Compound, Symmetry, Functional, Result
niobium tungsten selenide NbWSe₅, P2₁/m, r²SCAN+rVV10, volume 22 Å³/atom
lanthanum rhodium platinum silicide La₂Rh₂PtSi₃, Amm2, r2SCAN, absorption of a small sphere in water (400 to 700 nm) 17 μm²/μm³; absorption of a small sphere in water (700 to 1350 nm) 6.1 μm²/μm³